PBE0@PBE predicts that the (10-11) surface of BaCd2P2 [P-3m1] (6.9 Å film) has an ionization potential of 4.30 eV.
HSE06@PBE gives YAlO3 [R32] a calculated largest gap near EF of 6.040 eV and a calculated energy gap between occupied and unoccupied states of 6.040 eV.
PET-MAD-S 1.6 (machine-learned potential) predicts that Ga1 In3 P2 Sb2 [#42] has a cell volume per atom of 28.5 Å^3/atom.
DFT (PBE) predicts that a neutral Al-on-Li antisite in LiAlO2 [P41212] (32-atom cell, from the pure elements) (remark: doubtful: it includes the strain energy of another functional's geometry) has an energy of formation of 3.96 eV.
PBE+D3(BJ) predicts that a sheet of Bi1 In1 Se3 [#12] (2L) has a mean NN distance of 2.772 Å, a thickness between the outermost atoms of 16.16 Å and a mean layer spacing of 9.389 Å.
DFT-LDA predicts that AlBiFe2O6 [R3] has a largest single-site spin moment (m_max) of 3.832 μ_B.
HSEsol gives the As2 B1 Ga2 Sb1 (112̄0) surface [#156] (7.8 Å thin film) a calculated Eg^dir of 1.635 eV.
RPBE predicts that the Cu1 In1 S1 Se1 (112̄0) surface [#160] (8.0 Å thin film) has an electron affinity χ of 4.08 eV.
r2SCAN meta-GGA gives a neutral Ni vacancy (site 1 of 2) in CoNi3Si8 [P4/mmm] (48-atom cell, from the pure elements) an energy of formation of 2.73 eV.
r2SCAN meta-GGA predicts that the Hf2 K1 La1 O6 (100) surface [#44] (11.7 Å thin film) has an electron affinity χ of 1.95 eV.
In experiments on Si3N4 (amorphous), the electron affinity is 2.1 eV. DFT-LDA predicts that the β-trisilicon tetranitride (0001) surface (5.9 Å thin film) has an electron affinity χ of 4.14 eV.
DFT (PBE) predicts that Hf1 Nb1 S4 [#164] has a DOS near EF (about ±0.4 eV) of 0.338 states/eV per atom.
HSE06 hybrid DFT gives a sheet of Hf1 S2 Se2 Sn1 [#6] (2L) (remark: doubtful) an ionization potential of 6.22 eV.
DFT-LDA gives a sheet of tetragonal tin(II) oxide (2L) a cleavage energy Ecl of 0.51 J m⁻².
PET-MAD-S 1.6 (machine-learned potential) predicts that a neutral Si vacancy (next to 2 Ge and 2 Si) in Ge1 Si1 [#119] (supercell size: 30 atoms, chemical potential limit: Si-rich) has an energy of formation of 3.35 eV.
DFT-LDA gives the Al1 As1 B1 Bi1 (112̄0) surface [#160] (7.9 Å thin film) an ionization potential of 4.88 eV.
DFT (PBEsol) gives the Al4 Ga1 P5 (100) surface [#44] (3.9 Å thin film) a calculated Eg of 2.12 eV.
DFT (PBE) predicts that a neutral Mg vacancy (site 1 of 2) in Ge1 Mg2 N4 Si1 [#4] (32-atom simulation cell, with respect to the elemental phases) (remark: doubtful: it includes the strain energy of another functional's geometry) has an energy of formation of 6.12 eV.
DFT (PBEsol) gives a neutral As vacancy in As1 In4 Sb3 [#215] (32-atom host supercell) (remark: doubtful) a total spin moment per cell of 0.493 μ_B and a largest single-site spin moment (m_max) of 0.023 μ_B.
DFT (PBEsol) gives a substitutional N impurity at the O site (next to 1 Cd, 3 Mg and 2 Zn) in Cd1 Mg2 O4 Zn1 [#12] (12.5% N doping) a lattice constant a of 10.29 Å, a b-axis length of 3.082 Å, a unit-cell parameter c of 5.365 Å, an average distance from the dopant site to its 6 nearest neighbors of 2.178 Å and a change in cell volume per atom of 0.817 %.
DFT (PBEsol) gives Au4 Ti1 [#12] (remark: doubtful) a DOS near EF (about ±0.4 eV) of 0.514 states/eV per atom.
DFT (PBEsol) predicts that the Pt3 Sc2 Si2 (010) surface [#55] (4.3 Å thin film) has a DOS near EF (about ±0.2 eV) of 0.689 states/eV per atom.
DFT (PBEsol) predicts that the zinc tin nitride (112̄0) surface [#160] (8.5 Å thin film) has an ionization potential of 5.00 eV.
DFT-LDA gives the As1 P1 Ta2 (010) surface [#44] (5.1 Å thin film) a DOS near EF (about ±0.2 eV) of 0.788 states/eV per atom.